{"compound": "Zr2Nb2C3", "space_group": "C2/m", "method": "DFT-PBEsol", "formation energy per atom [eV atom⁻¹]": -0.82}
{"compound": "PPt₃Y", "space_group": "Pm", "system": "arsenic substitutional on phosphorus, 1 in 6", "method": "DFT-HSE06", "DOS within ~0.4 eV of E_F [states/eV per atom]": 0.368}
{"compound": "Al₈As₇Cd₂PS₂", "space_group": "Pm", "method": "r2SCAN0", "median optical excitation energy [eV]": 6.344}
{"compound": "CoFeSi", "space_group": "Pnma", "method": "DFT-PBEsol", "volume per atom [A^3/atom]": 10.5}
{"compound": "Zr2GaC", "space_group": "R3m", "system": "(11-20) surface, 9.9 Å film", "method": "HISS", "calculated E_g [eV]": 0.00}
{"compound": "Cu₉LaSr₂", "space_group": "C2/m", "system": "neutral lanthanum antisite on the strontium site, 36-atom cell, from the pure elements", "method": "SevenNet-0 (machine-learned potential)", "formation energy E_f [eV]": -0.31}
{"compound": "Nb₂Si₄TiW", "space_group": "Pmm2", "system": "tantalum substitutional on tungsten, 1 in 4", "method": "r2SCAN+SOC", "remark": "doubtful: it includes the strain energy of another functional's geometry", "energy of substitution [eV]": -0.68}
{"compound": "AuCo₄Na₃O₈", "space_group": "Imm2", "method": "DFT-HSE06", "calculated E_g [eV]": 2.40}
{"compound": "F₆MnSn", "space_group": "P1̄", "system": "iron substitutional on manganese, 1 in 4", "method": "DFT-r2SCAN", "M_tot per cell [Bohr magnetons]": 1, "maximum local spin moment [Bohr magnetons]": 4.422}
{"compound": "Na₂O₂Sr(112̄0) surface", "space_group": "P3̄m1", "system": "11.2 Å film", "method": "rev-vdW-DF2", "IP [eV]": 3.86}
{"compound": "ScCuSe2", "space_group": "P2/m", "system": "I substituting for Se (next to 2 Cu and 3 Sc), 1 in 16", "method": "DFT-PBEsol", "energy of substitution [eV]": 0.96}
{"compound": "ordered TiRhAs₀.₇₅P₀.₂₅", "space_group": "P4̄3m", "method": "DFT-r2SCAN", "transverse sound velocity v_t of the polycrystalline aggregate [km/s]": 2.945, "Debye temperature from elastic constants [K]": 386.7}
{"compound": "AsCTi₂", "space_group": "P6₃/mmc", "method": "PET-MAD-S 1.6 (machine-learned potential)", "C44 [GPa]": 164.4, "ν_VRH": 0.185}
{"compound": "rhombohedral β-CCuNS", "system": "manganese substitutional on copper, 1 in 8", "method": "vdW-DF2", "calculated largest eigenvalue gap in the neighborhood of the Fermi level [eV]": 0.887, "calculated E_LUMO − E_HOMO [eV]": 0.000, "experimental value": "CCuNS (β, R3m): optical gap 3.6 eV (p-type, absorption edge at 345 nm, diffuse reflectance)"}
{"compound": "Ca2HgI4", "space_group": "R-3m", "system": "sheet, 2 layers", "method": "DFT-r2SCAN", "hole conductivity effective mass (directional harmonic mean) [mₑ]": 3.514}
{"compound": "Cu₂GeTe₄Tl₂(110) surface", "space_group": "Fmm2", "system": "16.5 Å film", "method": "HISS", "conduction band minimum below the vacuum level [eV]": 4.36}
{"compound": "AlGaNiO₄", "space_group": "Imma", "system": "neutral oxygen-site vacancy (next to 1 Al, 1 Ga and 2 Ni), 28-atom cell", "method": "DFT-HSE06", "remark": "not the ground state", "calculated largest eigenvalue gap in the neighborhood of the Fermi level [eV]": 2.234, "calculated E_LUMO − E_HOMO [eV]": 2.234, "M_tot per cell [Bohr magnetons]": 8, "maximum local spin moment [Bohr magnetons]": 1.719}
{"compound": "Al₂CuSe₄(101) surface", "space_group": "I4̄2m", "system": "14.3 Å film", "method": "DFT-r2SCAN", "avg. NN distance r_NN [Å]": 2.358, "separation of the film's two opposite outermost atomic planes [Å]": 13.74, "minimum nearest-neighbour distance [Å]": 2.279}
{"compound": "BiSSbSe₂", "space_group": "Cm", "method": "DFT (LDA)", "hole conductivity effective mass (directional harmonic mean) [mₑ]": 0.495}
{"compound": "AlB2N3", "space_group": "P63mc", "method": "sX-LDA", "calculated largest eigenvalue gap in the neighborhood of the Fermi level [eV]": 4.965, "calculated E_LUMO − E_HOMO [eV]": 4.965}
{"compound": "Ni3Al", "space_group": "Pmmn", "system": "(100) surface, 8.1 Å film", "method": "r2SCAN+rVV10", "calculated E_g [eV]": 0.00, "experimental value": "bulk Ni3Al (Cu3Au type, Pm-3m): band gap 0 eV (a metal, no gap)"}
{"compound": "Ag₃Au₂PdSn₈", "space_group": "Pm", "method": "DFT-HSE06", "remark": "doubtful: it includes the strain energy of another functional's geometry", "formation energy per atom [eV atom⁻¹]": -0.08}
{"compound": "Ba₃HfO₉Sc₂", "space_group": "P3̄m1", "system": "neutral barium-site vacancy (site 1 of 2), 30-atom cell, from the pure elements", "method": "DFT-PBEsol", "formation energy E_f [eV]": 9.52}
{"compound": "HfSbTi", "space_group": "P4/nmm", "system": "neutral hafnium-site vacancy, 24-atom cell", "method": "DFT-HSE06", "DOS within ~0.4 eV of E_F [states/eV per atom]": 0.524}